Calculated properties

At the DFT-r2SCAN level, a (001)-oriented surface of Li2Ca2Ta3O10 in #139 shows a surface energy γ of 0.90 J/m^2.

According to ensemble Monte Carlo (on r²SCAN's valleys corrected by HSE06, with an input set by hand), Rb2W2O7 in P21/c (bands: hse06, direction: fastest, kelvin: 300, field: 300, length: 50, deformation: 0.5) (remark: with an input chosen by hand, with imaginary phonons left out) has an electron drift velocity at 300 kV/cm of 0.43 10⁷ cm/s, an average energy per electron in an electric field of 300 kV/cm of 0.047 eV, a transient electron drift velocity averaged over the initial 50 nm at 300 kV/cm of 0.421 10⁷ cm/s and a MC-simulated electron mobility μn along the applied field of 18 cm²/(V s).

According to DFT-r2SCAN, DyMn2O6 in #162 has a mass per unit volume of 6.10 g/cm³, an energy above the lowest-energy combination of other phases of 61 meV atom⁻¹ and a density of states at the Fermi energy of 0.63 per eV per atom.

According to DFT-r2SCAN, the (10-10) surface of Fe5Co2 in R-3m has a surface energy γ of 2.86 J/m^2.

At the DFT-r2SCAN level, cubic indium digermanate shows a K0 of 229 GPa.

At the DFT-r2SCAN level, Ca2NdTaO6 in #4 shows a ΔHf of -3.43 eV/atom.

According to DFT-HSE06, BaGeO3 (barium metagermanate) in #19 (temperature: 300) has a κL along the highest-κL direction (BTE, HSE06, 300 K) of 1.56 W/m-K, an average isotopically pure lattice thermal conductivity at 300 K (BTE, HSE06) of 1.27 W/m-K, a 4-phonon scattering normalised by total scattering for heat-transporting modes at 300 K (phonon Boltzmann equation, HSE06 hybrid DFT) of 15.9 %, a cutoff MFP giving half of the total lattice thermal conductivity at 300 K by the BTE with the HSE06 hybrid functional of 12.1 nm, an a-axis lattice thermal conductivity at 300 K (BTE, HSE06) of 1.56 W/m-K and a bb component of the lattice thermal conductivity tensor at 300 K (BTE with HSE06 force constants) of 1.22 W/m-K.

According to DFT-r2SCAN, a (111)-oriented surface of SrYScTe4 in #10 has a VBM depth below vacuum of 5.07 eV.

According to DFT-r2SCAN, the (102) surface of Mn6FeRh in P4/mmm has a surface energy γ of 2.07 J/m^2.

According to the Boltzmann equation for a metal (r²SCAN, scaled by Ziman's formula, with PBEsol's spin-orbit correction), Ti3WC4 in #221 has an electrical resistivity due to phonon scattering at 77 K in the Ziman approximation, using r2SCAN with any correction for spin-orbit interaction of 3.94 uOhm cm.

According to DFT-HSE06, Cu6TaNbS8 in #115 has a calculated band-gap energy of 2.73 eV.

According to DFT-HSE06, BeGaAlTe4 in I-4 has a calculated smallest valence-to-conduction band separation at the same k-point of 2.45 eV.